Calculated properties

| Formula | System | Method | Remark | Ea from the adsorbed reactant [eV] |
|---|---|---|---|---|
| RhF6* → RhF5* + F* on Rh(111) precovered with 11.9 Al/nm² | supercell area of 1.01 nm² | optB88-vdW//rev-vdW-DF2 | the same calculation in rev-vdW-DF2 missed its lab check on clean surfaces' barriers; it may split as it lands; the search may have missed a lower arrangement of the layer; further bonds break past the saddle | 0.04 |